At the r2SCAN on HSE06 geometries level, silicon substituting for zirconium neighboring the oxygen vacancy in monoclinic zirconium(IV) oxide (charge -1, spin 1/2, on the O site with 3 Zr at a mean 2.09 Å, about C1 symmetry, nucleus: O with 1 Si at 1.72 Å and 2 Zr at 2.11 to 2.15 Å, 1.72 Å from the atom with the most spin) (remark: in a test radical the isotropic part was over 25% off the all-electron value) shows a ¹⁷O A_iso of -12.1 MHz and an electron–nuclear dipolar coupling constant T for ¹⁷O (A∥ = A_iso + 2T) of -1.89 MHz.
At the PBEsol on HSE06 geometries level, F on O's site next to Ga on Al's site in θ-Al2O3 (space group C2/m) (charge 0, spin 1/2, on the Al site with 4 O at a mean 1.77 Å and the O site with 3 Al at a mean 1.83 Å, about Cs symmetry, nucleus: O with 3 Al at 1.76 to 1.88 Å, 3.19 Å from the atom with the most spin, mean of 2 alike) (remark: this charge is never the stable one) shows a ¹⁷O A_iso of -23.2 MHz, an electron–nuclear dipolar coupling constant T for ¹⁷O (A∥ = A_iso + 2T) of -1.96 MHz, a ¹⁷O quadrupole coupling constant of 2.89 MHz and a N↑ − N↓ in the atom's Voronoi cell of 0.026 electrons.
At the PBEsol on HSE06 geometries level, Sr on Hf's site next to Ta on Hf's site in HfO2 (space group Pca21) (charge -2, spin 1/2, about C1 symmetry, nucleus: O with 3 Hf at 2.12 to 2.28 Å and 1 Ta at 2.15 Å, 2.15 Å from the atom with the most spin) (remark: the electron may be partly the host's own) shows a ¹⁷O A_iso of 2.09 MHz, an electron–nuclear dipolar coupling constant T for ¹⁷O (A∥ = A_iso + 2T) of -3.05 MHz, a ¹⁷O quadrupole coupling constant of -1.10 MHz and a N↑ − N↓ in the atom's Voronoi cell of 0.038 electrons.